With DFT-PBE, we obtain for K2NiF4-type Sr2SnO4 (space group #139) (at 4 GPa) a modulus of rigidity (Hill average) of 68.32 GPa, an isotropic Young's modulus in the Voigt–Reuss–Hill (VRH) scheme of 174.2 GPa, a c11 of 235.2 GPa, a c12 of 52.14 GPa and a c13 of 84.25 GPa.

Calculations on KCdCl3 (potassium cadmium chloride) (space group #221) with r2SCAN+rVV10 yield a modulus of rigidity (Hill average) of 15.49 GPa, an isotropic Young's modulus in the Voigt–Reuss–Hill (VRH) scheme of 40.98 GPa, a c11 of 72.32 GPa, a c12 of 21.62 GPa and a c44 of 11.01 GPa.

With DFT-PBEsol, we obtain for ZnN2H4S (space group P21) a modulus of rigidity (Hill average) of 17.03 GPa, an isotropic Young's modulus in the Voigt–Reuss–Hill (VRH) scheme of 42.68 GPa, a VRH Poisson's ratio of 0.253, a longitudinal sound velocity v_l (polycrystalline) of 4.376 km s⁻¹ and a transverse acoustic velocity v_T in polycrystalline form of 2.516 km s⁻¹.

With DFT-PBEsol, we obtain for ScLuO3 (scandium lutetium oxide) (space group #156) a modulus of rigidity (Hill average) of 39.21 GPa, an isotropic Young's modulus in the Voigt–Reuss–Hill (VRH) scheme of 109.3 GPa, a c11 of 288.1 GPa, a c12 of 171.1 GPa, a c13 of 117.4 GPa and a c33 of 202.6 GPa.

Calculations on GaIn2BSb4 (space group Pm) with PET-OMat-S (machine-learned potential) yield a modulus of rigidity (Hill average) of 22.41 GPa and an isotropic Young's modulus in the Voigt–Reuss–Hill (VRH) scheme of 57.67 GPa.

With DFT-PBE, we obtain for wurtzite InP (space group #186) a modulus of rigidity (Hill average) of 30.90 GPa, an isotropic Young's modulus in the Voigt–Reuss–Hill (VRH) scheme of 79.07 GPa, a relative energy vs. the sphalerite-type polymorph of 5.93 meV atom⁻¹, a VRH Poisson's ratio of 0.280 and a Vickers hardness predicted by an empirical model of 4.666 GPa. In experiments on InP (F-43m), the shear modulus is 34 GPa, the Young's modulus is 89 GPa and the Poisson's ratio is 0.36. In experiments on InP (sphalerite, F-43m), the Knoop hardness is 535 kgf/mm² (H15 load).

Calculations on Ba3HfNb2O9 (space group P4/mmm) with MACE-MPA-0 (machine-learned potential) yield a modulus of rigidity (Hill average) of 78.27 GPa, an isotropic Young's modulus in the Voigt–Reuss–Hill (VRH) scheme of 201.3 GPa, a VRH Poisson's ratio of 0.286, a longitudinal sound velocity v_l (polycrystalline) of 6.097 km s⁻¹, a transverse acoustic velocity v_T in polycrystalline form of 3.340 km s⁻¹ and a Θ_D (elastic) of 454.5 K.

With MACE-MPA-0 (machine-learned potential), we obtain for Ge5SiN8 (space group #166) a modulus of rigidity (Hill average) of 160.3 GPa, an isotropic Young's modulus in the Voigt–Reuss–Hill (VRH) scheme of 381.8 GPa, a c11 of 445.8 GPa, a c12 of 94.60 GPa, a c13 of 72.12 GPa and a c33 of 485.9 GPa.

Calculations on In5P2As2Sb (space group #160) with MACE-MPA-0+D3(BJ) (machine-learned potential) yield a modulus of rigidity (Hill average) of 20.13 GPa, an isotropic Young's modulus in the Voigt–Reuss–Hill (VRH) scheme of 54.17 GPa, a c11 of 92.38 GPa, a c12 of 44.03 GPa, a c13 of 38.40 GPa and a c33 of 99.02 GPa.

Calculations on Ni2AuSn intermetallic (space group #225) with PET-OMat-S (machine-learned potential) yield a modulus of rigidity (Hill average) of 21.83 GPa, an isotropic Young's modulus in the Voigt–Reuss–Hill (VRH) scheme of 62.39 GPa, a c11 of 149.0 GPa, a c12 of 144.1 GPa, a c44 of 61.53 GPa and a VRH Poisson's ratio of 0.429.

Calculations on lonsdaleite (C) (space group #194) with rev-vdW-DF2 yield a modulus of rigidity (Hill average) of 522.2 GPa, an isotropic Young's modulus in the Voigt–Reuss–Hill (VRH) scheme of 1119 GPa, an energy relative to the R-3m phase of 61.29 meV atom⁻¹, a VRH Poisson's ratio of 0.071 and a Vickers hardness predicted by an empirical model of 78.86 GPa. When C (diamond, Fd-3m) is measured, the shear modulus is 530 GPa, the Young's modulus is 1000 GPa (type IIa), the Poisson's ratio is 0.07 (indenter) and the hardness is 8000 kgf/mm².

With MACE-MPA-0+D3(BJ) (machine-learned potential), we obtain for Al4PAs2Sb (space group #156) (at the lattice parameters of Ga4PAs2Sb) a modulus of rigidity (Hill average) of 33.64 GPa, an isotropic Young's modulus in the Voigt–Reuss–Hill (VRH) scheme of 88.49 GPa, a c11 of 120.3 GPa, a c12 of 57.74 GPa, a c13 of 52.05 GPa and a c33 of 156.7 GPa.

Calculations on SnGe (tin germanide) (space group #194) with GFN1-xTB (tight binding) (remark: doubtful: it relaxed to a cell whose proportions differ from the given one's by over 8%) yield a modulus of rigidity (Hill average) of 33.97 GPa, an isotropic Young's modulus in the Voigt–Reuss–Hill (VRH) scheme of 91.43 GPa, an energy relative to the P3m1 phase of -199.0 meV atom⁻¹, a VRH Poisson's ratio of 0.346, a longitudinal sound velocity v_l (polycrystalline) of 4.413 km s⁻¹ and a transverse acoustic velocity v_T in polycrystalline form of 2.143 km s⁻¹.

Calculations on Mo2CrN3 (molybdenum chromium nitride) (space group #155) with MACE-MPA-0 (machine-learned potential) yield a modulus of rigidity (Hill average) of 163.1 GPa, an isotropic Young's modulus in the Voigt–Reuss–Hill (VRH) scheme of 424.2 GPa, a relative energy vs. R-3 ordering of 37.73 meV atom⁻¹, a VRH Poisson's ratio of 0.300, a longitudinal sound velocity v_l (polycrystalline) of 8.248 km s⁻¹ and a transverse acoustic velocity v_T in polycrystalline form of 4.407 km s⁻¹.

Calculations on GaAl5N6 (gallium aluminum nitride) (space group #155) with MACE-MPA-0+D3(BJ) (machine-learned potential) yield a modulus of rigidity (Hill average) of 117.7 GPa, an isotropic Young's modulus in the Voigt–Reuss–Hill (VRH) scheme of 301.2 GPa, a c11 of 396.4 GPa, a c12 of 237.3 GPa, a c13 of 148.2 GPa and a c33 of 267.8 GPa.

With DFT-PBE, we obtain for GeSi3 (space group #115) a modulus of rigidity (Hill average) of 60.19 GPa, an isotropic Young's modulus in the Voigt–Reuss–Hill (VRH) scheme of 144.6 GPa, a c11 of 168.5 GPa, a c12 of 23.97 GPa and a c13 of 49.87 GPa.